Pd3Ga [Cmcm]
functional: GGA-PBE
ρ: 10.68 g/cm³
E$_{hull}$ (compound itself excluded from the hull): 16 meV per atom
atomisation energy per atom: 3.92 eV atom⁻¹
total DOS at the Fermi energy: 0.38 per eV per atom